HSE06 (VASP, on relaxed structures) gives B migration along O-Si⁴⁺-O in amorphous SiO₂ under +8.0% strain (model B, around site 30, Si-O-Si angles 128° and 138°) an energy difference for the hop (final minus initial) of -4.60 eV and a migration barrier height ΔEm of 0.454 eV.
r2SCAN (VASP, relaxed, test path: True) gives the elementary O diffusion step along Si(0)–Si(+2)–O at entry 15 (2.34 Å Si–Si bond, 138° Si–O–Si angle) of the model A Si(001)–SiO₂ boundary an energy difference for the hop (final minus initial) of 5.81 eV and a migration barrier height ΔEm of 5.81 eV.
PET-MAD (a learned potential) gives Si hopping along Si⁴⁺-O-Si⁴⁺ in amorphous SiO2, model B (across 44: Si-O-Si 151°) at +12.0% strain an energy difference for the hop (final minus initial) of -0.211 eV and a migration barrier height ΔEm of 1.89 eV.
PET-MAD (a learned potential) predicts that As hopping along Si²⁺-O-Si⁴⁺ at a Si(001)/SiO2 interface, model A (across 21: Si-O-Si 148°) has an energy difference for the hop (final minus initial) of 0.530 eV and a migration barrier height ΔEm of 1.02 eV.
HSE06 (VASP, on a learned potential's structure) gives Ge hopping along Si²⁺-O-Si⁴⁺ at a Si(001)/SiO2 interface, model A (across 25: Si-O-Si 148°) an energy difference for the hop (final minus initial) of 0.539 eV and a migration barrier height ΔEm of 1.87 eV.
PET-MAD (a learned potential) gives the S jump along the Si(0)-Si(+1)-O linkage (entry 16, Si-Si distance 2.34 Å, Si-O-Si angle 128°) in model D of the Si(110)-SiO₂ interface an energy difference for the hop (final minus initial) of 0.704 eV and a migration barrier height ΔEm of 2.32 eV.